First-principles data

We ran PET-OMat-S (machine-learned potential) on Ta2As3P in Cm (-1% uniaxial strain along [001]) and found that its strain energy is 0.926 meV/atom and its uniaxial stress σ (positive in tension) is -1.749 GPa. When boron nitride in P-6m2 (+3% biaxial strain parallel to (0001)) is calculated with GFN1-xTB (tight binding), the strain energy is 51.19 meV/atom and the average in-plane stress (σxx + σyy)/2 (tensile > 0) is 27.65 GPa. We ran PET-MAD-S 1.6 (machine-learned potential) on In3AuSn in Cm (-2.4% biaxial strain in the (001) plane) and found that its strain energy is 6.697 meV/atom and its average in-plane stress (σxx + σyy)/2 (tensile > 0) is -1.636 GPa. When ordered SnS1.75Se0.25 in Cm (+3% biaxial strain parallel to (100)) is calculated with SevenNet-l3i5+D3(BJ) (machine-learned potential), the strain energy is 15.71 meV/atom and the average in-plane stress (σxx + σyy)/2 (tensile > 0) is 3.402 GPa. When ordered PtGe0.5Si0.5 in Pmc21 (-0.75% biaxial strain parallel to (001)) is calculated with MACE-MPA-0 (machine-learned potential), the strain energy is 1.233 meV/atom and the average in-plane stress (σxx + σyy)/2 (tensile > 0) is -1.659 GPa. We ran rigid-ion Morse (force field) on the barium calcium titanium oxide BaCa2Ti3O9 in Cmmm (+1.5% biaxial strain in (100), no Poisson relaxation) and found that its strain energy is 6.602 meV/atom and its average in-plane stress (σxx + σyy)/2 (tensile > 0) is 5.743 GPa. We ran DFT (PBEsol) on the indium gallium aluminum nitride InGaAlN3 in Cm (-1.5% biaxial strain parallel to (001)) and found that its strain energy is 5.514 meV/atom and its average in-plane stress (σxx + σyy)/2 (tensile > 0) is -4.736 GPa. We ran PBE+D3(BJ) on rock-salt CaSe in Fm-3m (+2.25% shear strain between [001] and [110]) and found that its strain energy is 1.083 meV/atom and its σ_shear is 0.609 GPa. When Al2PAs in P3m1 (+2.4% shear strain between [0001] and [1-100]) is calculated with PET-OMat-S+D3(BJ) (machine-learned potential), the strain energy is 1.363 meV/atom and the σ_shear is 0.856 GPa. When rock-salt potassium fluoride (+1.5% [111] uniaxial strain, lateral dimensions fixed) is calculated with CHGNet 0.3.0 (machine-learned potential), the strain energy is 0.466 meV/atom and the uniaxial stress σ (positive in tension) is 0.499 GPa. When ordered MgSn0.5Ge0.5O3 in Cm (+1.6% biaxial strain parallel to (100)) is calculated with rigid-ion Morse (force field), the strain energy is 3.586 meV/atom and the average in-plane stress (σxx + σyy)/2 (tensile > 0) is 2.945 GPa. We ran GFN1-xTB (tight binding) on ordered W0.5Mo0.5S1.5Se0.5 in P3m1 (shear strain of +2.25% between the [1-100] and [11-20] directions) and found that its strain energy is 1.909 meV/atom and its σ_shear is 1.531 GPa.